At the PBE0-D3(BJ)//ωB97X-D3(BJ) level, the gas-phase dissociative ionization e⁻ + GeH3(NEt2) → GeH3⁺ + NEt2 + 2 e⁻ (remark: not checked against measurements) shows a thermodynamic threshold (T = 0 K) of 10.81 eV. At the r2SCAN-D4//ωB97X-D3(BJ) level, the Cl-loss channel forming WOCl⁻ in DEA to gaseous WOCl2 (remark: not checked against measurements; a ground state's spin is unsure) shows a thermodynamic threshold (T = 0 K) of 3.23 eV.